First-principles data

| compound | system | functional | remark | result |
|---|---|---|---|---|
| a-Si4O5N2 | one N2 molecule, most favorable site in one cell, center to nearest glass atom 3.17 Å before insertion, shortest contact after insertion 3.05 Å for N–O, no thermal motion | r²SCAN+rVV10 | a learned potential made the glass | q_Bader(molecule) -0.02 e; internuclear distance of the molecule's bond 1.113 angstrom; largest single-atom displacement of the glass network 0.02 angstrom; host strain energy 0.00 eV |
| amorphous fluorinated silicon oxide (SiOF) with 7 at.% fluorine (simulation cell Si36F8O68) | one N2 molecule, most favorable site in one cell, center to nearest glass atom 3.11 Å before insertion, shortest contact after insertion 3.07 Å for N–F, no thermal motion | r²SCAN+rVV10 | the glass is a bond-switching model | q_Bader(molecule) -0.01 e; internuclear distance of the molecule's bond 1.113 angstrom; largest single-atom displacement of the glass network 0.04 angstrom; host strain energy 0.00 eV |
| glassy SiO2 of low density | one N2 molecule, most favorable site in one cell, center to nearest glass atom 3.26 Å before insertion, shortest contact after insertion 3.26 Å for N–O, no thermal motion | r²SCAN+rVV10 | the glass is a bond-switching model | q_Bader(molecule) 0.00 e; internuclear distance of the molecule's bond 1.112 angstrom; largest single-atom displacement of the glass network 0.01 angstrom; host strain energy 0.00 eV |
| H12Si108 model of a-Si:H with 10% H | one N2 molecule, TS for passage through one cell's bottleneck, a ring of 16 Si, centre 1.34 Å from the closest atom of the undisturbed matrix, closest approach of guest N to host H 2.07 Å | r²SCAN+rVV10 | a learned potential made the glass; for the intact gas, which may also react with the glass | q_Bader(molecule) -0.10 e; internuclear distance of the molecule's bond 1.115 angstrom; largest single-atom displacement of the glass network 0.88 angstrom; host strain energy 0.94 eV |
| H-free amorphous silicon oxycarbide with 9 at.% C (Si42C10O64 model) | one H2O molecule, most favorable site in one cell, center to nearest glass atom 2.61 Å before insertion, shortest contact after insertion 2.09 Å for H–O, no thermal motion | r²SCAN+rVV10 | the glass is a bond-switching model; for the intact gas, which may also react with the glass | q_Bader(molecule) 0.00 e; internuclear distance of the longest bond in the molecule 0.970 angstrom; largest single-atom displacement of the glass network 0.11 angstrom; host strain energy 0.09 eV |
| porous organosilicate glass (SiCOH) with two methyl groups to three Si (modelled as Si27C18O45H54) | one triplet O2 molecule, at one cell's lowest site, centred 2.6 Å from the nearest atom of the undisturbed glass, closest contact O to H 2.58 Å, at rest | r²SCAN+rVV10 | the glass is a bond-switching model; the search can miss sites where the gas takes an electron or reacts | q_Bader(molecule) -0.01 e; spin moment on the molecule normalized to the free-molecule value 0.99; internuclear distance of the molecule's bond 1.225 angstrom; largest single-atom displacement of the glass network 0.21 angstrom; host strain energy 0.01 eV |
| organosilica glass (SiCOH) with Si:CH3 = 3:1 (model composition Si30C10O55H30) | one NO molecule, most favorable site in one cell, center to nearest glass atom 2.87 Å before insertion, shortest contact after insertion 2.79 Å for O–H, no thermal motion | r²SCAN+rVV10 | the glass is a bond-switching model; the search can miss sites where the gas takes an electron or reacts | q_Bader(molecule) -0.01 e; spin moment on the molecule normalized to the free-molecule value 0.99; internuclear distance of the molecule's bond 1.166 angstrom; largest single-atom displacement of the glass network 0.13 angstrom; host strain energy 0.00 eV |
| hydrogenated amorphous silicon carbide (SiC:H) with 42% H (modelled as Si40C44H60) | one HCl molecule, at one cell's bottleneck, in a ring of 9 Si and 9 C atoms, centred 1.59 Å from the nearest atom of the undisturbed glass, closest contact H to H 1.17 Å, at the transition state | r²SCAN+rVV10 | the glass is a bond-switching model; for the intact gas, which may also react with the glass; a lower path may be missing | q_Bader(molecule) -0.14 e; internuclear distance of the molecule's bond 1.363 angstrom; largest single-atom displacement of the glass network 0.53 angstrom; host strain energy 1.10 eV |
| hybrid organosilica glass (SiCOH) with CH2 substituted for one in four bridging oxygens (simulation cell Si32C16O48H32) | one N2 molecule, saddle point at one cell's bottleneck, ring of 12 Si + 3 C + 9 O, center 1.72 Å from the closest atom of the pristine glass, closest contact d(N–H) = 2.23 Å | r²SCAN+rVV10 | the glass is a bond-switching model | q_Bader(molecule) -0.02 e; internuclear distance of the molecule's bond 1.112 angstrom; largest single-atom displacement of the glass network 0.73 angstrom; host strain energy 0.17 eV |
| amorphous hydrogenated carbon (a-C:H) containing 36 at.% hydrogen (C96H54 model) | one HF molecule, most favorable site in one cell, center to nearest glass atom 2.1 Å before insertion, shortest contact after insertion 1.95 Å for H–C, no thermal motion | r²SCAN+rVV10 | the glass is a bond-switching model | q_Bader(molecule) -0.08 e; internuclear distance of the molecule's bond 0.960 angstrom; largest single-atom displacement of the glass network 0.04 angstrom; host strain energy 0.02 eV |
| P-doped silica glass (PSG, atomic P/Si = 1/8, Si32P4O74 supercell) | one NO molecule, most favorable site in one cell, center to nearest glass atom 2.77 Å before insertion, shortest contact after insertion 2.64 Å for N–O, no thermal motion | r²SCAN+rVV10 | the glass is a bond-switching model; the search can miss sites where the gas takes an electron or reacts | q_Bader(molecule) -0.02 e; spin moment on the molecule normalized to the free-molecule value 0.97; internuclear distance of the molecule's bond 1.167 angstrom; largest single-atom displacement of the glass network 0.20 angstrom; host strain energy 0.01 eV |
| amorphous hydrogenated silicon-rich nitride (SiN:H) with 13 atomic percent hydrogen (simulation cell Si52N56H16) | one H2O molecule, most favorable site in one cell, center to nearest glass atom 2.32 Å before insertion, shortest contact after insertion 1.83 Å for H–N, no thermal motion | r²SCAN+rVV10 | the glass is a bond-switching model; for the intact gas, which may also react with the glass | q_Bader(molecule) -0.04 e; internuclear distance of the longest bond in the molecule 0.997 angstrom; largest single-atom displacement of the glass network 0.21 angstrom; host strain energy 0.41 eV |
| amorphous SiO2 with one OH group to six Si (modelled as Si36O75H6) | one CO2 molecule, at one cell's lowest site, centred 2.92 Å from the nearest atom of the undisturbed glass, closest contact O to H 2.23 Å, at rest | r²SCAN+rVV10 | the glass is a bond-switching model | q_Bader(molecule) -0.01 e; internuclear distance of the longest bond in the molecule 1.170 angstrom; largest single-atom displacement of the glass network 0.39 angstrom; host strain energy 0.03 eV |
| amorphous SiOCN with 11 at.% H (Si40O40N18C10H14 model) | one HF molecule, at one cell's bottleneck, in a ring of 12 Si, 1 C, 5 N and 6 O atoms, centred 2.33 Å from the nearest atom of the undisturbed glass, closest contact H to H 1.78 Å, at the transition state | r²SCAN+rVV10 | the glass is a bond-switching model; for the intact gas, which may also react with the glass; one of the path's saddles is unconfirmed, so the barrier may be too low | q_Bader(molecule) -0.04 e; internuclear distance of the molecule's bond 0.937 angstrom; largest single-atom displacement of the glass network 0.22 angstrom; host strain energy 0.06 eV |
| amorphous SiBCN with 8 at.% H (Si28B24N54C8H10 model) | one CO2 molecule, at one cell's bottleneck, in a ring of 5 Si, 4 B, 1 C and 8 N atoms, centred 1.32 Å from the nearest atom of the undisturbed glass, closest contact O to H 2.04 Å, at the transition state | r²SCAN+rVV10 | the glass is a bond-switching model; for the intact gas, which may also react with the glass | q_Bader(molecule) -0.07 e; internuclear distance of the longest bond in the molecule 1.175 angstrom; largest single-atom displacement of the glass network 1.24 angstrom; host strain energy 0.56 eV |
| amorphous SiOₓ with x = 1.5 (modelled as Si44O66) | one H2 molecule, at one cell's bottleneck, in a ring of 8 Si and 6 O atoms, centred 2.05 Å from the nearest atom of the undisturbed glass, closest contact H to O 2.05 Å, at the transition state | r²SCAN+rVV10 | the glass is a bond-switching model | q_Bader(molecule) -0.01 e; internuclear distance of the molecule's bond 0.740 angstrom; largest single-atom displacement of the glass network 0.37 angstrom; host strain energy 0.18 eV |